DFT results

## Hf$_{3}$Sn in Pm$\bar{3}$m, #221
r2SCAN results
volume: 22 Å³ per atom